Simulation summary

Calculations on h-boron nitride (P6₃/mmc, No. 194) (-2.4% axial strain along [11̄00] at fixed cross-section) with rVV10 yield an energy difference ΔE with respect to the unstrained lattice of 14.65 meV atom⁻¹ and a uniaxial tensile stress (negative in compression) of -21.75 GPa.

With PBE+D3(BJ), we obtain for Mg₂SnGeO₆ (R3, No. 146) (biaxially strained by -2% in the (112̄0) plane) an energy difference ΔE with respect to the unstrained lattice of 8.373 meV atom⁻¹ and an average in-plane stress (σxx + σyy)/2 (tensile > 0) of -6.580 GPa.

Calculations on HfTaV₄N₆ (P3m1, No. 156) (biaxially strained by -1.6% in the (101̄0) plane) with SevenNet-0 (machine-learned potential) yield an energy difference ΔE with respect to the unstrained lattice of -2.977 meV atom⁻¹ and an average in-plane stress (σxx + σyy)/2 (tensile > 0) of -2.133 GPa.

With EAM (force field), we obtain for FeCo3Ni (Cm) (-2.25% biaxial strain in the (001) plane, other dimensions held) an energy difference ΔE with respect to the unstrained lattice of 14.08 meV atom⁻¹ and an average in-plane stress (σxx + σyy)/2 (tensile > 0) of -9.685 GPa.

With MACE-MPA-0 (machine-learned potential), we obtain for a two-dimensional (2D) nanosheet of zirconium diselenide (ZrSe₂) (ε = +2.4% along the shortest lattice translation, zero transverse strain) an energy difference ΔE with respect to the unstrained lattice of 4.490 meV atom⁻¹ and a uniaxial stress as force per unit width (positive for tension) of 1.380 N/m.

Calculations on SnSi₃ (Pmn2₁, No. 31) (applied [010]–[100] shear of +5.4%) with DFT-PBEsol yield an energy difference ΔE with respect to the unstrained lattice of 7.332 meV atom⁻¹ and a shear component of the stress tensor of 1.862 GPa.

Calculations on W₃TlO₉ (P6mm, No. 183) (-3.6% biaxial (101̄0) strain at constant perpendicular cell length) with PET-OMat-S (machine-learned potential) (remark: doubtful) yield an energy difference ΔE with respect to the unstrained lattice of 57.88 meV atom⁻¹ and an average in-plane stress (σxx + σyy)/2 (tensile > 0) of -18.84 GPa.

With DFT-PBEsol, we obtain for Sc₂GaIn₃N₆ (Cm, No. 8) (biaxially strained by -2% in the (100) plane) an energy difference ΔE with respect to the unstrained lattice of 10.20 meV atom⁻¹ and an average in-plane stress (σxx + σyy)/2 (tensile > 0) of -7.251 GPa.

With CHGNet 0.3.0 (machine-learned potential), we obtain for BaCaTi2O6 (Imm2) (-1% biaxial strain in the (100) plane) an energy difference ΔE with respect to the unstrained lattice of 1.997 meV atom⁻¹ and an average in-plane stress (σxx + σyy)/2 (tensile > 0) of -2.475 GPa.

Calculations on Ga₃AlO₆ (R3, No. 146) (biaxially strained by +1.5% in the (0001) plane) with MACE-MPA-0 (machine-learned potential) yield an energy difference ΔE with respect to the unstrained lattice of 6.036 meV atom⁻¹ and an average in-plane stress (σxx + σyy)/2 (tensile > 0) of 6.544 GPa.

Calculations on a two-dimensional (2D) nanosheet of NbWS₄ (in-plane εxx = εyy = +1%) with PET-MAD-S 1.6 (machine-learned potential) yield an energy difference ΔE with respect to the unstrained lattice of 2.775 meV atom⁻¹ and an avg. in-plane σ2D (tension > 0) of 1.415 N/m.

Calculations on rock-salt LaAs (Fm-3m) (+4.5% biaxial strain in the (001) plane, other dimensions held) with SevenNet-l3i5 (machine-learned potential) yield an energy difference ΔE with respect to the unstrained lattice of 54.15 meV atom⁻¹ and an average in-plane stress (σxx + σyy)/2 (tensile > 0) of 5.792 GPa.

With GFN1-xTB (tight binding), we obtain for gallium phosphide (GaP) (R3̄m, No. 166) (+1.5% biaxial (0001) strain at constant perpendicular cell length) an energy difference ΔE with respect to the unstrained lattice of 4.096 meV atom⁻¹ and an average in-plane stress (σxx + σyy)/2 (tensile > 0) of 1.755 GPa.

Calculations on wurtzite indium nitride (P6₃mc, No. 186) (biaxially strained by +0.5% in the (0001) plane) with DFT-PBE yield an energy difference ΔE with respect to the unstrained lattice of 0.466 meV atom⁻¹ and an average in-plane stress (σxx + σyy)/2 (tensile > 0) of 1.179 GPa.

Calculations on wurtzite ZnS (P63mc) (+2.4% shear strain between [11-20] and [1-100]) with PET-OMat-S (machine-learned potential) yield an energy difference ΔE with respect to the unstrained lattice of 1.234 meV atom⁻¹ and a shear component of the stress tensor of 0.815 GPa.

With DFT-PBEsol, we obtain for strontium titanate (SrTiO₃) (Amm2, No. 38) (uniaxial [100] strain of +1.6%) an energy difference ΔE with respect to the unstrained lattice of 2.417 meV atom⁻¹ and a uniaxial tensile stress (negative in compression) of 4.254 GPa.

Calculations on TaVNbCN₂ (Amm2, No. 38) (+3% biaxial (010) strain at constant perpendicular cell length) with PET-OMat-S (machine-learned potential) yield an energy difference ΔE with respect to the unstrained lattice of 38.06 meV atom⁻¹ and an average in-plane stress (σxx + σyy)/2 (tensile > 0) of 17.18 GPa.

Calculations on Pb₄SSeTe₂ (R3m, No. 160) (biaxially strained by +2% in the (0001) plane) with DFT (LDA) yield an energy difference ΔE with respect to the unstrained lattice of 5.085 meV atom⁻¹ and an average in-plane stress (σxx + σyy)/2 (tensile > 0) of 1.407 GPa.

Calculations on ZrSn₃Se₈ (P3̄m1, No. 164) (biaxially strained by +1.5% in the (0001) plane) with DFT (LDA) yield an energy difference ΔE with respect to the unstrained lattice of 4.213 meV atom⁻¹ and an average in-plane stress (σxx + σyy)/2 (tensile > 0) of 1.798 GPa.

With DFT-PBE, we obtain for GeSi₂N₄ (R3m, No. 160) (uniaxial [11̄00] strain of -1.2%) an energy difference ΔE with respect to the unstrained lattice of 2.318 meV atom⁻¹ and a uniaxial tensile stress (negative in compression) of -6.328 GPa.

With rigid-ion Morse (force field), we obtain for MgZnO₂ (P3m1, No. 156) (biaxially strained by -1% in the (0001) plane) an energy difference ΔE with respect to the unstrained lattice of 1.201 meV atom⁻¹ and an average in-plane stress (σxx + σyy)/2 (tensile > 0) of -1.667 GPa.

Calculations on SnGeSTe (R3m, No. 160) (applied [11̄00]–[0001] shear of +2.25%) with rev-vdW-DF2 yield an energy difference ΔE with respect to the unstrained lattice of 1.391 meV atom⁻¹ and a shear component of the stress tensor of 0.750 GPa.

With Stillinger-Weber (force field), we obtain for Cd₂HgSTe₂ (Imm2, No. 44) (uniaxial [001] strain of +1.6%) an energy difference ΔE with respect to the unstrained lattice of 1.046 meV atom⁻¹ and a uniaxial tensile stress (negative in compression) of 0.691 GPa.

Calculations on YSc2InN4 (P2/m) (+1% uniaxial strain along [001]) with PET-MAD-S 1.6 (machine-learned potential) yield an energy difference ΔE with respect to the unstrained lattice of 1.225 meV atom⁻¹ and a uniaxial tensile stress (negative in compression) of 3.043 GPa.